nickel monosilicide (space group Pnma), freestanding 3 nm (010) film, slab of 18 atomic layers, ordered H adlayer (3.5 atoms/nm²) on the top surface, 300 K, transport along [100], projected onto atomic spheres by r2SCAN => share of the ballistic conductance carried by surface states (over 75% of their weight within 5 Å of the surface) 0.0 %